First-principles data

[HSE06 on r2SCAN geometries] amorphous indium gallium zinc oxide with an atomic ratio of In:Ga:Zn = 5:1:3, In atom (bonded to 6 O; 2.71 Å from the defect) at interstitial H (charge +1; as a hydroxyl; nearest metals In at 2.5 Å, In at 2.6 Å, In at 2.7 Å, In at 2.7 Å and In at 3.0 Å) (remark: such values missed their lab check, which had only other elements; a learned potential made the glass): ¹¹⁵In quadrupole coupling C_Q (eQV_zz/h) = -285 MHz
[r2SCAN on r2SCAN+rVV10 geometries] (2×1)-reconstructed Si(100) surface with one Si–NH2 and one Si–H per dimer, all Si–NH2 on the same side of the row, Mo atom (in ClMoO2; bonded to 2 O and Cl, and to N of the surface) of the adsorbed product of the step N-H* + MoO2Cl2 → N-MoO2Cl* + HCl, at a coverage of 0.85/nm² (remark: the product may have lower forms; less sure, as electrons probably drifted into a level that the hole pulls down): final-state partial charge on Mo from Bader analysis, including the charge of the core hole = 2.09 e, increase in the adsorbate's Bader electron population with the core hole (an overestimate of the charge transfer) = 0.73
[a collision-limit estimate on CCSD(T)//PBE0-D3(BJ)] gas-phase reaction ZrF2Cl2 → ZrFCl2 + F (remark: not checked against measurements): upper bound on log10(k∞/s⁻¹) at 200 °C = -52.7, upper bound on log10(k∞/s⁻¹) at 300 °C = -40.5, upper bound on log10(k∞/s⁻¹) at 400 °C = -32.0
[PBE0-D3(BJ)//ωB97X-D3(BJ)] dissociative ionization of gaseous Ni(C2H4)(CO)3 to Ni(C2H4)(CO)2⁺ + CO + 2e⁻ by electron impact (remark: not checked against measurements; the double hybrid and the other functionals disagree): thermodynamic threshold (T = 0 K) = 8.31 eV
[r2SCAN with HSE06 band edges] GaAl7N8 (space group Cm), interstitial W, atomically ordered alloy (remark: a lower state may be missing; spin-orbit coupling matters here, and is left out; less sure for a partly filled d or f shell; a charge may not be stable; an unsure finite-size correction; the host's gap may be too narrow): (5+/4+) defect level above the top of the valence band = 0.23 eV, (5+/4+) defect level below the bottom of the conduction band = 5.00 eV
[PBE0-D3(BJ) on r2SCAN+rVV10 geometries] H-free amorphous silicon oxycarbide with 9 at.% C (Si42C10O64 model), reaction Si-C + H2 → Si-H + H-C of one molecule with one Si-C bond, mean value for 3 representative bonds (remark: the same calculation in r2SCAN+rVV10 missed its lab check on reaction energies; the glass is a bond-switching model): overall reaction energy from the free gas molecule and guest-free glass to the product (negative if downhill) = 1.04 eV
[DFT (r2SCAN)] tetragonal (P42/nmc) Hf0.5Zr0.5O2, clamped to the polar phase's (001) plane at -2% biaxial strain, in its own lowest orientation, one quasi-random Hf16Zr16O64 cell (remark: not checked against measurements): one third of the trace of the optical dielectric tensor = 4.91
[r2SCAN+rVV10] w-AlN(0001) capacitor with SrO-terminated SrNbO3(001) electrodes under short-circuit boundary conditions, 8 cation planes thick, cubic perovskite SrNbO3 strained to fit the film, abrupt single-domain model, planes counted from the interface that the polarization points away from (remark: not checked against measurements; the electrode is strained by up to 5.7%; an electrode reconstructed): PDOS of cation plane 7 at the Fermi level = 0.018 per eV per cation, PDOS of cation plane 8 at the Fermi level = 0.16 per eV per cation
[r2SCAN+rVV10] EtOH adsorbed on bare TiN(111), ending in Ti, coverage 1.08 × 10¹⁴ cm⁻², molecular state (remark: the slab's magnetism is unchecked; the slab's magnetism is probably much exaggerated; at best metastable, as a reacted form is lower in r2SCAN+rVV10): shortest bond length between an O atom of the adsorbate and an Ti atom of the surface = 2.29 angstrom, largest change in d(C–O) from the free to the adsorbed molecule = 0.057 angstrom, largest change in d(O–H) from the free to the adsorbed molecule = 0.022 angstrom
[transition-state theory on r2SCAN+rVV10] a-SiO2 (F coverage: 4.1 nm⁻²), reaction aniline → NHPh* + H* (by N-H scission, opening one of the surface's Si-O bonds), 10 Pa gas pressure, 1.45 nm² cell (remark: this method missed its lab check on sticking probabilities; one patch of a glass that a learned potential made; the slab has a lower form; with estimated vibrations): lg(A/s⁻¹) for the forward reaction of the adsorbed reactant, T = 250 °C = 11.7, log10(k/s⁻¹) from the adsorbed state at 250 °C = -1.4
[DD-PBE0] a-In-Ga-Zn-O (In:Ga:Zn = 3:2:1) containing an O_i defect, site where it relaxes to a peroxide ion in the 0 charge state, with one O coordinated to In at 2.10 and 2.12 Å and the other to Zn at 2.18 Å and In at 2.21 Å (remark: a learned potential made the glass; not checked against measurements, and a related check on crystals missed; a single hole may be bound too weakly; one site in one model; a lower form of another sort isn't counted): effective electron correlation energy (U) = -0.88 eV
[r2SCAN+rVV10//rev-vdW-DF2] Al(CH3) adlayer on the Al-terminated Al3Ti (110) facet, surface cell area 1.4 nm² (remark: not checked against measurements): average formation energy per adsorbed species at 0.7 per square nanometre, referred to solid aluminum and the gases CH4 and H2 = 0.00 eV, average formation energy per adsorbed species at 2.9 per square nanometre, referred to solid aluminum and the gases CH4 and H2 = 0.08 eV, average formation energy per adsorbed species at 4.3 per square nanometre, referred to solid aluminum and the gases CH4 and H2 = 0.13 eV, average formation energy per adsorbed species at 5.7 per square nanometre, referred to solid aluminum and the gases CH4 and H2 = 0.13 eV, average formation energy per adsorbed species at 8.6 per square nanometre, referred to solid aluminum and the gases CH4 and H2 = 0.25 eV, average formation energy per adsorbed species at 10.0 per square nanometre, referred to solid aluminum and the gases CH4 and H2 = 0.43 eV
[DD-RSH-CAM] ferroelectric orthorhombic HfO2, interstitial Cu (remark: a lower state may be missing; the carriers may be the host's own; a further charge may be stable; this method missed its lab check): lowest stable charge state = -1 e
[PBEsol + Boltzmann transport with a constant mean free path] TaNiGe (space group Pnma), geometry optimized at the r²SCAN level, axis convention b < a < c (remark: the same calculation in r2SCAN missed its lab check): apparent carrier concentration from the magnitude of the mean Hall coefficient at 295 K = 2.63 ×10²² cm⁻³, Hall mobility per nanometre of carrier mean free path (T = 295 K) = 1.25 cm2/V·s
[hybrid DFT (HSE06)] HfO2:(Sc,F) in the polar Pca2₁ phase, 12.5% cation-site Sc and 6.25% anion-site F, unstressed, disorder represented by a single Hf28Sc4O60F4 quasirandom cell (remark: not checked against measurements): calculated bandgap (counting any defect levels) = 6.1 eV
[r2SCAN+rVV10//rev-vdW-DF2] CH3N(CH3)CH2CHNCH3 on the Ni/Si-terminated (111) surface of NiSi (remark: the same calculation in rev-vdW-DF2 missed its lab check on binding energies): G_ads (harmonic), 10 Pa, 200 °C = -1.49 eV, G_ads (harmonic), 10 Pa, 300 °C = -1.17 eV, G_ads (harmonic), 10 Pa, 400 °C = -0.85 eV